r2SCAN+U predicts that RuCoBa2O6 (I4/mmm) has a magnetic moment per atom of 0.00 μB/atom.

r2SCAN gives AuFe (P4/mmm) a magnetic moment per atom of 1.56 μB/atom.

r2SCAN+U predicts that Ni6Sb2O11 (P-1) has a magnetic moment per atom of 0.00 μB/atom.

PBE gives matlockite-type calcium bromide fluoride a magnetic moment per atom of 0.00 μB/atom.